Computed values

We ran HISS on the (001) MoRh₂ surface (Pnma) (4.1 Å film) and found that its density of states within about 0.2 eV of the Fermi energy is 0.625 states/eV per atom.
We ran HSEsol on InSbS₂Se (P2₁/m) and found that its calculated minimum direct energy gap is 2.082 eV.